| crystal | case | functional | remark | transition level above valence band of amorphous La2O3 (-1/-2) [eV] |
|---|---|---|---|---|
| a-La₂O₃/a-SiO₂ interface with a nearby oxygen vacancy | 4.0 Å deep in the a-La₂O₃ layer measured from interface 2, bonded to 4 La | TASK | one site in one model; the glass itself may hold the carrier; not converged with the cell's size; the same calculation in HSE06 missed its lab check | 4.30 |